Calculated properties

KFeSe2 (C2/c)
functional: PBEsol
lattice parameter a: 7.116 Å
length of lattice vector b: 11.52 Å
unit-cell parameter c: 5.423 Å

ZrO2 (P42/nmc), (100) surface, 5.4 Å film
functional: PBEsol
IP: 4.76 eV

LaSc2S4I (P4/mmm), neutral Sc-site vacancy (V_Sc), 32-atom cell, from the pure elements
functional: r²SCAN
defect formation energy: 8.25 eV

Ru5Ir (P-6m2)
functional: r²SCAN
density of electronic states g(E) within roughly 0.4 eV on either side of the Fermi level: 0.811 states/eV per atom

Ru2GeSi (P2_1), (100) surface plane, 14.4 Å film
functional: PBE
specific surface energy: 1.75 J m-2

CePdBi (F-43m), (110) surface, 4.9 Å film
functional: PBE
E_vac − E_CBM: 2.99 eV

δ-H4NBr, (110) surface plane, 5.6 Å film
functional: PBE+D3
IP: 5.64 eV

CaSiTe3 (R3m)
functional: optB88-vdW
calculated bandgap energy: 0.00 eV

YTaC2 (R-3m)
functional: r²SCAN
calculated bandgap energy: 0.00 eV

TiWC (P3m1)
functional: PBEsol
density of electronic states g(E) within roughly 0.2 eV on either side of the Fermi level: 0.335 states/eV per atom
avg. Fermi velocity vF: 2.220 10⁵ m/s

Ge3C (P3m1), (11-20) surface, 3.6 Å film
functional: PBEsol
specific surface energy: 0.48 J m-2

dinickel germanide (P6_3/mmc)
functional: PBEsol
lattice parameter a: 3.971 Å
unit-cell parameter c: 5.012 Å
calculated density: 9.220 g/cm3
average nearest-neighbor distance ⟨dNN⟩: 2.364 Å
smallest interatomic separation: 2.293 Å
experiment: a = 3.934, c = 5.056 Å (B8_1)

Al5P2As3 (Cm), (010) surface plane, 7.9 Å film
functional: revPBE+D3(BJ)
E_vac − E_CBM: 4.21 eV

InGa2As3 (Cmc2_1)
functional: HSE06@PBE
calculated min. direct gap: 0.869 eV

Sc2TeSe (P3m1), substitutional I impurity at the Te site (I_Te) (site 2 of 3), 1 in 9
functional: r²SCAN
remark: doubtful: it includes the strain energy of another functional's geometry
energy of substitution: 1.02 eV

In3GaAs3P (Amm2)
functional: PBEsol
polycrystalline shear wave velocity: 2.359 km/s
Debye temperature from elastic constants: 264.2 K

W3Mo2Si10 (C2/m), substitutional Al impurity at the Si site (Al_Si) (site 3 of 5), 10% Al
functional: PBEsol
lattice parameter a: 8.529 Å
length of lattice vector b: 3.196 Å
unit-cell parameter c: 15.06 Å
mean distance between the dopant and its 10 nearest neighbours: 2.643 Å
relative change in volume per atom: 1.145 %

HfTiN (Cmmm), (010) surface plane, 14.9 Å film
functional: rev-vdW-DF2
work function: 3.66 eV

wolfram, (110) surface slab, about 11 Å thick, with Mo for the outermost W
functional: RPBE
work function: 4.31 eV

HfSeS, ultrathin sheet
functional: TPSS
E_vac − E_CBM: 5.15 eV

WMoSe2Te2 (P3m1), neutral Se-on-Mo antisite, 24-atom cell, from the pure elements
functional: PET-OMat-S (machine-learned potential)
remark: doubtful: it includes the strain energy of another functional's geometry
defect formation energy: 3.61 eV

3R-tungsten(IV) sulfide, substitutional Mo impurity at the W site (Mo_W), 1 in 16
functional: PBE+D3(BJ)
lattice parameter a: 3.157 Å
unit-cell parameter c: 18.11 Å
mean distance between the dopant and its 6 nearest neighbours: 2.406 Å
relative change in volume per atom: -0.071 %

Hf3SeS5 (P31m)
functional: revPBE
remark: doubtful: it includes the strain energy of another functional's geometry
formation energy referenced to the P-3m1 phases of HfSe2 and HfS2: -0.528 meV per atom

Pd3Cu (I4/mmm), (100) surface plane, 7.6 Å film
functional: LDA
work function: 5.39 eV

rock-salt YSb (Fm-3m), (001) surface, 18.3 Å film
functional: PBE
density of electronic states g(E) within roughly 0.2 eV on either side of the Fermi level: 0.120 states/eV per atom

SnGeO4 (Cmmm), (010) surface plane, 6.6 Å film
functional: PBEsol
remark: doubtful: it includes the strain energy of another functional's geometry
specific surface energy: 0.99 J m-2

Hf2Zr2TaNbN6 (C2)
functional: PBEsol
mean bond length at the Nb site for 6-fold coordination: 2.262 Å
mean bond length at the Ta site for 6-fold coordination: 2.219 Å

boron nitride (P-6m2), substitutional S impurity at the N site (S_N) (site 1 of 2), 1 in 18
functional: rev-vdW-DF2
energy of substitution: 6.73 eV

Si2CGe (P3m1)
functional: LAK
density of electronic states g(E) within roughly 0.4 eV on either side of the Fermi level: 0.152 states/eV per atom

PbSn4Se5 (I4/mmm), (100) surface, 4.2 Å film
functional: PBEsol
specific surface energy: 0.25 J m-2

α-caesium chloride (Pm-3m), neutral Cs-site vacancy (V_Cs), 32-atom cell
functional: r2SCAN+rVV10
remark: doubtful: the moment doesn't fit the electron count, so bands are partly filled on this k-mesh
total spin magnetic moment of the cell: 0.888 Bohr magnetons
highest spin magnetic moment among all atomic sites: 0.060 Bohr magnetons

SiGe (P21/m), S substituting for Ge (next to 3 Ge and 1 Si), under +2% of biaxial strain in the (001) plane ({110} on the underlying cubic axes), 1 in 16
functional: PBEsol
lattice parameter a: 5.644 Å
length of lattice vector b: 4.002 Å
unit-cell parameter c: 7.755 Å
mean distance between the dopant and its 4 nearest neighbours: 2.528 Å
relative change in volume per atom: -0.228 %